Calculated properties

| compound | symmetry | system | functional | E$_{vac}$ − E$_{F}$ [eV] |
|---|---|---|---|---|
| Rh5CoAl4 | P4/mmm | (110) surface, 8.3 Å film | vdW-DF | 4.61 |
| Au2Ag3 | Immm | (001) surface, 7.2 Å film | LDA | 4.60 |
| SrRh2Zn2 | I4/mmm | (100) surface, 10.6 Å film | r2SCAN | 3.91 |
| SbSe2 | P-3m1 | sheet, 1 layer | rev-vdW-DF2 | 5.54 |